First-principles data

r2SCAN gives Mn impurity in Ni3Si [Pm-3m, cubic] (Δμi ≤ 0 and vacancy E_f ≥ 0 as the only bounds on the rich limits, no limits from other compounds) (remark: this method missed its lab check; this route is in doubt) an equilibrium activation energy Q for diffusion via Ni vacancies in the Ni-rich limit, measured from its lowest-energy site of 3.11 eV and an equilibrium Ea for Ni-vacancy-assisted diffusion from the ground-state site, Si-rich of 2.08 eV.